DFT (PBEsol) gives LaCuSnS3 (P21/m) (-1% biaxial strain in the (001) plane) a maximum first-shell bond length around copper of 2.436 angstrom and a lattice strain perpendicular to the (001) planes of 1.050 %.